DFT results

| Compound | Functional | Remark | Result |
|---|---|---|---|
| MoSeS/MoSe$_2$ bilayer | r2SCAN+rVV10 | - | E$_{bind}$ 17.43 meV/Å²; vdW gap width 3.462 Å; interface dipole 0.07 eV |
| LuTaO$_4$ (11$\bar{1}$) covered by monoclinic MoTe$_2$ (001) | r2SCAN+rVV10 | - | closest atomic contact across the interface 3.11 Å; interface dipole -0.64 eV |
| SnO (001) covered by SrO (100) | r2SCAN+rVV10 | - | work of separation (WoS) 0.34 J m⁻²; closest atomic contact across the interface 3.63 Å; interface dipole -0.09 eV |
| Fm-3m NdTe(100) on Ia-3 Sc2O3(100) | r2SCAN+rVV10 | this method failed a lab check: work of separation | work of separation (WoS) 0.94 J m⁻² |